{"formula": "amorphous multicomponent oxide with In, Ga and Zn cations in a mole ratio of 1:3:6", "case": "O atom (bonded to 1 In, 1 Ga and 1 Zn; to 1 In, 1 Ga and 2 Zn without the defect; 2.28 Å from the defect) at an O vacancy holding one H (charge +1; as H on metal; the missing O was bonded to 1 In, 1 Ga and 2 Zn; nearest metals Zn at 1.9 Å, Zn at 2.0 Å, Ga at 2.4 Å, In at 2.4 Å and Zn at 2.9 Å)", "xc": "LAK on r2SCAN geometries", "remark": "such values missed their lab check; a learned potential made the glass", "quadrupole coupling C_Q of ¹⁷O [MHz]": 4.85}
{"formula": "gallium zinc oxide (amorphous, 2 Ga per 1 Zn)", "case": "O atom (bonded to 1 Ga and 3 Zn at 1.89 to 2.14 Å), quenched sample no. 4, free of defects", "xc": "HSE06 on r2SCAN geometries", "remark": "such values missed their lab check; a learned potential made the glass", "quadrupole coupling C_Q of ¹⁷O [MHz]": 2.90}
{"formula": "amorphous In-Ga-Zn oxide (In:Ga:Zn = 4:1:1)", "case": "O atom (bonded to 2 In and 1 Zn; 3.13 Å from the defect) at an O vacancy with one H 2.6 Å away (charge -1; as H on metal; the missing O was bonded to 3 In and 1 Zn; the metals nearest to the vacant site are Ga at 1.7 Å, In at 1.7 Å, In at 2.5 Å, In at 2.9 Å and Zn at 3.2 Å)", "xc": "HSE06 on r2SCAN geometries", "remark": "such values missed their lab check; a learned potential made the glass; metals trap two of the electrons, and in HSE06 such forms are almost never as stable as charge +1", "quadrupole coupling C_Q of ¹⁷O [MHz]": 5.36}
{"formula": "amorphous In-Ga-Zn oxide (In:Ga:Zn = 2:3:1)", "case": "O atom (bonded to 1 In and 2 Ga; 2.88 Å from the defect) at an O vacancy holding two H (charge +2; as one H on metal and a hydroxyl; the missing O was bonded to 1 In and 2 Ga; nearest metals Ga at 1.9 Å, In at 2.1 Å, Ga at 2.5 Å, In at 3.1 Å and Ga at 3.5 Å)", "xc": "LAK on r2SCAN geometries", "remark": "such values missed their lab check; a learned potential made the glass", "quadrupole coupling C_Q of ¹⁷O [MHz]": 3.87}
{"formula": "amorphous multicomponent oxide with In, Ga and Zn cations in a mole ratio of 2:1:1", "case": "O atom (neighbours Ga at 1.84 Å (which has 4 O), In at 2.15 Å (5 O), In at 2.16 Å (6 O); 3.11 Å from the defect) at an O vacancy with one H 2.1 Å away (charge -1; as H on metal; the missing O was bonded to 2 In and 1 Ga; the metals nearest to the vacant site are Ga at 1.5 Å, In at 1.7 Å, In at 2.3 Å, Ga at 3.8 Å and In at 3.9 Å)", "xc": "HSE06 on r2SCAN geometries", "remark": "such values missed their lab check; a learned potential made the glass; metals trap two of the electrons, and in HSE06 such forms are almost never as stable as charge +1", "quadrupole coupling C_Q of ¹⁷O [MHz]": -4.13, "field-gradient asymmetry η": 0.80}
{"formula": "a-InGaZnO4 (low density, 5.24 g/cc)", "case": "O atom (bonded to 2 Ga and 1 Zn; 3.59 Å from the defect) at interstitial H (charge +1; as a hydroxyl; nearest metals Zn at 2.5 Å, In at 2.7 Å, Zn at 3.0 Å, Zn at 3.1 Å and Ga at 3.4 Å)", "xc": "HSE06 on r2SCAN geometries", "remark": "such values missed their lab check; a learned potential made the glass; includes a lasting rearrangement of the glass", "quadrupole coupling C_Q of ¹⁷O [MHz]": 3.59}
{"formula": "amorphous multicomponent oxide with In, Ga and Zn cations in a mole ratio of 5:1:6", "case": "O atom (bonded to 2 In and 2 Zn; 3.46 Å from the defect) at an O vacancy with one H 3.3 Å away (charge -1; as H on metal; the missing O was bonded to 2 In and 2 Zn; the metals nearest to the vacant site are In at 1.6 Å, Zn at 1.8 Å, Zn at 2.0 Å, Zn at 2.3 Å and Zn at 3.6 Å)", "xc": "HSE06 on r2SCAN geometries", "remark": "such values missed their lab check; a learned potential made the glass; it may ionize in a larger cell; metals trap two of the electrons, and in HSE06 such forms are almost never as stable as charge +1", "quadrupole coupling C_Q of ¹⁷O [MHz]": 3.86}
{"formula": "amorphous Ga-Zn oxide (Ga:Zn = 1:1)", "case": "O atom (bonded to 2 Ga and 1 Zn; to 2 Ga and 2 Zn without the defect; 2.03 Å from the defect) at an O vacancy (charge +2; the missing O was bonded to 2 Ga and 1 Zn; nearest metals Zn at 1.6 Å, Ga at 2.2 Å, Ga at 2.6 Å, Zn at 3.2 Å and Ga at 3.3 Å)", "xc": "DFT (r2SCAN)", "remark": "such values missed their lab check; a learned potential made the glass; includes a lasting rearrangement of the glass", "quadrupole coupling C_Q of ¹⁷O [MHz]": 5.63, "field-gradient asymmetry η": 0.59}
{"formula": "amorphous Ga-Zn oxide (Ga:Zn = 1:5)", "case": "O atom (bonded to 1 Ga and 3 Zn; 2.44 Å from the defect) at an O vacancy (charge +2; the missing O was bonded to 5 Zn; nearest metals Zn at 2.3 Å, Zn at 2.3 Å, Zn at 2.4 Å, Zn at 2.6 Å and Zn at 2.7 Å)", "xc": "LAK on r2SCAN geometries", "remark": "such values missed their lab check; a learned potential made the glass; includes a lasting rearrangement of the glass", "quadrupole coupling C_Q of ¹⁷O [MHz]": -3.47}
{"formula": "amorphous multicomponent oxide with In, Ga and Zn cations in a mole ratio of 5:1:3", "case": "O atom (bonded to 1 In and 3 Zn; 3.33 Å from the defect) at interstitial H (charge -1; as a hydroxyl; nearest metals Zn at 2.5 Å, Zn at 2.8 Å, In at 2.8 Å, In at 2.8 Å and Zn at 2.8 Å)", "xc": "DFT (r2SCAN)", "remark": "such values missed their lab check; a learned potential made the glass; it may ionize in a larger cell; metals trap two of the electrons, and in HSE06 such forms are almost never as stable as charge +1; includes a lasting rearrangement of the glass", "quadrupole coupling C_Q of ¹⁷O [MHz]": -2.98, "field-gradient asymmetry η": 0.59}
{"formula": "indium gallium oxide (amorphous, 1 In per 1 Ga)", "case": "O atom (bonded to 3 In; 3.98 Å from the defect) at interstitial H (charge +1; as a hydroxyl; nearest metals Ga at 2.4 Å, In at 2.6 Å, In at 2.6 Å, In at 2.7 Å and In at 2.9 Å)", "xc": "HSE06 on r2SCAN geometries", "remark": "such values missed their lab check; a learned potential made the glass", "quadrupole coupling C_Q of ¹⁷O [MHz]": 6.19}
{"formula": "amorphous multicomponent oxide with In, Ga and Zn cations in a mole ratio of 1:1:2", "case": "O atom (bonded to 2 Ga and 1 Zn; 3.01 Å from the defect) at an O vacancy holding one H (charge +1; as H on metal; the missing O was bonded to 1 In and 2 Zn; nearest metals Zn at 1.9 Å, Zn at 1.9 Å, In at 2.8 Å, Ga at 3.2 Å and Ga at 3.4 Å)", "xc": "LAK on r2SCAN geometries", "remark": "such values missed their lab check; a learned potential made the glass", "quadrupole coupling C_Q of ¹⁷O [MHz]": 5.06}